DFT results

The recoil ejection of F from the surface of initially bare Ru(0001), then modified (added F: 4.0 per nm²) (kick along the outward normal to the F atom, which has 3 F-Ru bonds to the surface and lies 0.01 Å below the highest atom, 0.76 nm² cell at 0 K, one trajectory after a recoil of 4.32 eV) was studied in r2SCAN molecular dynamics (remark: the fragment may still share charge with the slab where its flight was stopped), where its F rise (t = 8.33 fs) equals 0.53 Å, its F rise (t = 18.15 fs) equals 1.06 Å, its F rise (t = 28.22 fs) equals 1.50 Å, its F rise (t = 43.21 fs) equals 2.03 Å and its F rise (t = 60.78 fs) equals 2.57 Å.

Within r2SCAN molecular dynamics, the recoil ejection of F from the surface of monolayer MoS$_2$ with F substituting for S at 1.4 per nm² (single recoil event of 5.063 eV, F knocked outward at 0° to the surface normal, starting 0.27 Å below the highest atom, 3 F-Mo bonds to the substrate, 1.40 nm² supercell at 0 K) (remark: the fragment may still share charge with the slab where its flight was stopped) is found to have a F rise (t = 7.73 fs) of 0.54 Å, a F rise (t = 16.59 fs) of 1.07 Å, a F rise (t = 25.3 fs) of 1.51 Å, a F rise (t = 37.49 fs) of 2.04 Å, a F rise (t = 51.49 fs) of 2.56 Å and a F rise (t = 64.27 fs) of 3.00 Å.